First-principles data

r2SCAN meta-GGA gives Ti$_2$GeO$_6$ (I4/m, tetragonal) a ⟨γ⟩_Wulff of 0.70 J m-2, a percentage of total facet area from the dominant form in the equilibrium morphology of 73 %, an equilibrium morphology flatness of 1, an elongation of the Wulff shape of 2.11, a sphericity of the equilibrium crystal shape of 0.81 and a formation energy of a 5-nanometer particle of -2.703 eV per atom.

r²SCAN+rVV10 gives Ba$_2$Pt (P$\bar{3}$m1, trigonal) (face: (0 0 1)) a ⟨γ⟩_Wulff of 0.41 J m-2, a percentage of total facet area from the dominant form in the equilibrium morphology of 36 %, an equilibrium morphology flatness of 1.74, an elongation of the Wulff shape of 1, a sphericity of the equilibrium crystal shape of 0.88 and a formation energy of a 5-nanometer particle of -0.510 eV per atom.

r²SCAN+rVV10 gives m-TaS$_3$ a ⟨γ⟩_Wulff of 0.39 J m-2, a percentage of total facet area from the dominant form in the equilibrium morphology of 55 %, an equilibrium morphology flatness of 2.43, an elongation of the Wulff shape of 2.15, a sphericity of the equilibrium crystal shape of 0.70 and a formation energy of a 5-nanometer particle of -0.886 eV per atom.

r²SCAN+rVV10 predicts that NaSrSc$_2$Zn$_6$ (R3m, rhombohedral) has a ⟨γ⟩_Wulff of 0.55 J m-2, a percentage of total facet area from the dominant form in the equilibrium morphology of 68 %, an equilibrium morphology flatness of 4.18, an elongation of the Wulff shape of 1, a sphericity of the equilibrium crystal shape of 0.67 and a formation energy of a 5-nanometer particle of -0.133 eV per atom.

r2SCAN meta-GGA predicts that BaSi$_2$O$_5$ (Pnma, orthorhombic) has a ⟨γ⟩_Wulff of 0.87 J m-2, a percentage of total facet area from the dominant form in the equilibrium morphology of 51 %, an equilibrium morphology flatness of 1.82, an elongation of the Wulff shape of 1.25, a sphericity of the equilibrium crystal shape of 0.81 and a formation energy of a 5-nanometer particle of -3.054 eV per atom.

r2SCAN meta-GGA predicts that Ra$_2$GeO$_4$ (Pnma, orthorhombic) has a ⟨γ⟩_Wulff of 0.69 J m-2, a percentage of total facet area from the dominant form in the equilibrium morphology of 23 %, an equilibrium morphology flatness of 1.12, an elongation of the Wulff shape of 1.08, a sphericity of the equilibrium crystal shape of 0.93 and a formation energy of a 5-nanometer particle of -2.522 eV per atom.

r²SCAN+rVV10 predicts that CuInSe2 (P2/m) has a ⟨γ⟩_Wulff of 0.28 J m-2, a percentage of total facet area from the dominant form in the equilibrium morphology of 51 %, an equilibrium morphology flatness of 1.77, an elongation of the Wulff shape of 1.68, a sphericity of the equilibrium crystal shape of 0.76 and a formation energy of a 5-nanometer particle of -0.381 eV per atom.

r2SCAN meta-GGA gives Hf$_9$TiSnO$_{21}$ (P$\bar{1}$, triclinic) a ⟨γ⟩_Wulff of 0.60 J m-2, a percentage of total facet area from the dominant form in the equilibrium morphology of 68 %, an equilibrium morphology flatness of 4.33, an elongation of the Wulff shape of 1.07, a sphericity of the equilibrium crystal shape of 0.62 and a formation energy of a 5-nanometer particle of -3.493 eV per atom.